Simulation summary

r²SCAN run on baddeleyite (zirconia), germanium–germanium complex (Ge_Zr–Ge_Zr), net charge 0 e (remark: such values missed their lab check) finished: O 1s XPS binding energy shift from the pristine host (initial-state approximation, one atom 1.2 Å away from the defect center) = 0.00 eV, O 1s XPS binding energy shift from the pristine host (initial-state approximation, one atom 2.0 Å away from the defect center) = 0.21 eV, O 1s XPS binding energy shift from the pristine host (initial-state approximation, one atom 2.1 Å away from the defect center) = 0.30 eV, O 1s XPS binding energy shift from the pristine host (initial-state approximation, one atom 2.3 Å away from the defect center) = 0.24 eV, O 1s XPS binding energy shift from the pristine host (initial-state approximation, one atom 2.7 Å away from the defect center) = 0.22 eV, O 1s XPS binding energy shift from the pristine host (initial-state approximation, one atom 2.8 Å away from the defect center) = 0.25 eV